Calculated properties

Crystal  System  Method  Remark  net Ru growth per cycle at 400 °C [atoms/nm²]
Ru thermal ALD on Ru(0001) with RuCl₄ as the precursor and (CH₃)₃CNH₂ as the co-reactant  doses: 10 Pa for 2 s then 100 Pa for 10 s, with 5 s purges  a mean-field microkinetic model on r²SCAN+rVV10//rev-vdW-DF2 (worse than guessing on published processes)  this model missed its lab check; the precursor may be bound too weakly, as this method favours another spin; unlimited, CVD-like growth from an endless supply of gas; the outcome rests on a by-product's vapour pressure, which is very unsure  2.3